| compound | system | method | remark | Ir 4f7/2 binding energy (referenced to the Fermi level, calibrated to one measured line) [eV] | Ir 4f7/2 relative binding energy (substrate line set to zero) [eV] |
|---|---|---|---|---|---|
| pristine Ir(111) | surface Ir atom (bonded to 9 Ir, and to 2 C of the adsorbate; 0.1 Å above the adsorbate-free surface's top heavy atom) beside intact adsorbed RuCp2, coverage 0.98 per nm² | PBEsol ΔSCF on r2SCAN+rVV10 geometries | its lab check passed, but had no case like this; partly dissociated, with a bond stretched by over 18%; at best metastable, as a reacted form is lower | 60.65 | -0.16 |